Computed values

Crystal	Symmetry	System	Theory	Nearest-neighbour distance dNN of Fe (neighbour: Te), charge +1 [Å]	Δr(Fe) from the lattice site, q = +1 [Å]	Nearest-neighbour distance dNN of Fe (neighbour: Te), charge 0 [Å]	Δr(Fe) from the lattice site, q = 0 [Å]
2H-molybdenum ditelluride	P63/mmc	Fe on the Mo site (FeMo)	r2SCAN+rVV10	2.59	0.14	2.60	0.14